compound & method & shortest N-N contact [Å] & minimum N-Ti distance [Å] & shortest Ti-Ti contact [Å] \\
\hline
Σ3 (77-5)/(-1 -1 11)[1-10] asymmetric tilt grain boundary in rock-salt TiN & DFT (r2SCAN) & 2.63 & 1.95 & 2.80 \\